According to OFR2, MgFeF6 (space group R-3) (+0.8% biaxial strain in the (0001) plane) has a calculated band gap of 0.00 eV.
At the DD-r2SCANH level, triclinic BiSbO₄ (space group P1, no. 1) shows a calculated band gap of 2.87 eV.